First-principles data

1. wurtzite InSb (P6$_{3}$mc): DFT-PBEsol lowest ω$_{opt}$(Γ) (< 0 if imaginary) 26.65 cm-1
2. Ni-Cu-Ga compound Ni$_{3}$Cu$_{3}$Ga$_{2}$ (Pmmm): DFT-HSE06 lowest ω$_{opt}$(Γ) (< 0 if imaginary) 129.9 cm-1
3. magnesium titanium bromide MgTiBr$_{6}$ (R-3): WC lowest ω$_{opt}$(Γ) (< 0 if imaginary) 62.83 cm-1
4. Co-Rh-Ni-Ag compound Co$_{2}$Rh$_{2}$NiAg (Amm2): SevenNet-0 (machine-learned potential) lowest ω$_{opt}$(Γ) (< 0 if imaginary) 94.20 cm-1
5. Ta-Co-Rh compound Ta$_{12}$CoRh$_{3}$ (Fm-3): PET-OMat-S (machine-learned potential) lowest ω$_{opt}$(Γ) (< 0 if imaginary) 80.53 cm-1
6. barium copper aluminum sulfide BaCu$_{2}$AlS$_{4}$ (I-42m): SevenNet-0 (machine-learned potential) lowest ω$_{opt}$(Γ) (< 0 if imaginary) 58.11 cm-1
7. Co-Ni-Au compound CoNi$_{12}$Au$_{3}$ (P4/mmm): PET-OMat-S (machine-learned potential) lowest ω$_{opt}$(Γ) (< 0 if imaginary) 62.22 cm-1
8. LuTaO4 (I41/a): PET-OMat-S (machine-learned potential) lowest ω$_{opt}$(Γ) (< 0 if imaginary) 75.87 cm-1
9. rubidium potassium cesium phosphide RbKCsP (P6$_{3}$mc): PET-OMat-S (machine-learned potential) lowest ω$_{opt}$(Γ) (< 0 if imaginary) 25.04 cm-1
10. double perovskite Ba2MnWO6: MACE-MPA-0 (machine-learned potential) (remark: not the ground state) lowest ω$_{opt}$(Γ) (< 0 if imaginary) 53.59 cm-1
11. Ti-V-Mo compound Ti$_{2}$V$_{3}$Mo (R-3m): SevenNet-0 (machine-learned potential) (remark: doubtful: it relaxed to a cell whose proportions differ from the given one's by over 8%) lowest ω$_{opt}$(Γ) (< 0 if imaginary) 90.52 cm-1
12. tantalum chromium aluminum carbide Ta$_{3}$CrAl$_{2}$C$_{2}$ (P3m1): DFT-PBEsol lowest ω$_{opt}$(Γ) (< 0 if imaginary) 69.62 cm-1
13. ZnPb4Se5 (R-3m): MACE-MPA-0 (machine-learned potential) lowest ω$_{opt}$(Γ) (< 0 if imaginary) -34.70 cm-1
14. Mo2TiSiC4 (P3m1): DFT-HSE06 lowest ω$_{opt}$(Γ) (< 0 if imaginary) 42.85 cm-1
15. Co-Pt compound CoPt$_{5}$ (P4/mmm): MACE-MPA-0 (machine-learned potential) lowest ω$_{opt}$(Γ) (< 0 if imaginary) 53.87 cm-1
16. strontium ruthenium oxide SrRu$_{2}$O$_{6}$ (P6$_{3}$/mcm): MACE-MPA-0 (machine-learned potential) lowest ω$_{opt}$(Γ) (< 0 if imaginary) 43.76 cm-1
17. Zn2SeTe (P3m1): PET-OMAD-S (machine-learned potential) lowest ω$_{opt}$(Γ) (< 0 if imaginary) 21.94 cm-1
18. Sc-Mn-Pd compound ScMnPd$_{6}$ (P4/mmm): PET-OMat-S (machine-learned potential) lowest ω$_{opt}$(Γ) (< 0 if imaginary) 93.30 cm-1
19. IAtCl2 (P-1): HSE06+D3(BJ) lowest ω$_{opt}$(Γ) (< 0 if imaginary) 34.35 cm-1
20. Cd$_{6}$S$_{2}$SeTe$_{3}$ (P3m1): PET-OMat-S (machine-learned potential) lowest ω$_{opt}$(Γ) (< 0 if imaginary) 17.82 cm-1
21. SnTaSi$_{6}$C$_{4}$Ge$_{4}$ (Amm2): PET-OMAD-S (machine-learned potential) lowest ω$_{opt}$(Γ) (< 0 if imaginary) -105.8 cm-1
22. Ba-Sc-Pt compound Ba$_{3}$ScPt$_{4}$ (P4/mmm): DFT-r2SCAN lowest ω$_{opt}$(Γ) (< 0 if imaginary) 25.80 cm-1
23. Ba2AuN (R-3m): MACE-MPA-0 (machine-learned potential) lowest ω$_{opt}$(Γ) (< 0 if imaginary) 53.52 cm-1
24. Ge$_{5}$SnSe$_{4}$Te$_{2}$ (Pmm2): PET-OMAD-S (machine-learned potential) lowest ω$_{opt}$(Γ) (< 0 if imaginary) -124.4 cm-1
25. Ca2TaIr4Si3 (P-4m2): DFT-HSE06 lowest ω$_{opt}$(Γ) (< 0 if imaginary) 59.61 cm-1
26. Bi$_{2}$Sc$_{4}$PSe (P4/mmm): DFT-PBEsol lowest ω$_{opt}$(Γ) (< 0 if imaginary) 44.73 cm-1
27. Ca-Mg-Ga-Sn compound CaMg$_{5}$GaSn (C2/c): DFT-PBEsol lowest ω$_{opt}$(Γ) (< 0 if imaginary) 65.74 cm-1
28. gold copper antimonide Au$_{2}$CuSb (P4/mmm): PET-MAD-S 1.6 (machine-learned potential) lowest ω$_{opt}$(Γ) (< 0 if imaginary) -40.39 cm-1
29. KSrSiO3F (P-6m2): DFT (LDA) lowest ω$_{opt}$(Γ) (< 0 if imaginary) -89.33 cm-1
30. Cu-Au-In compound Cu$_{4}$AuIn (C2/m): MACE-MPA-0 (machine-learned potential) lowest ω$_{opt}$(Γ) (< 0 if imaginary) 75.74 cm-1
31. Co-Pd-Cu compound Co$_{4}$PdCu (P-6): PET-OMat-S (machine-learned potential) lowest ω$_{opt}$(Γ) (< 0 if imaginary) 135.7 cm-1
32. gold cobalt sulfide AuCoS$_{2}$ (P2/c): PET-OMat-S (machine-learned potential) lowest ω$_{opt}$(Γ) (< 0 if imaginary) 53.99 cm-1